compound, case, method, remark, activation energy from the adsorbed reactant [eV], TS energy vs. gas-phase reactant [eV], difference in gas-referenced transition-state energy between the covered and clean surfaces (covered − clean) [eV]
surface reaction MoO2Br2_ads → MoOBr2_ads + O_ads on Mo(110) with 7.1 × 10¹⁴ cm⁻² of preadsorbed CH3, surface cell area 1.12 nm², r²SCAN+rVV10//rev-vdW-DF2, the same calculation in rev-vdW-DF2 missed its lab check on clean surfaces' barriers, 0.92, -2.82, 2.89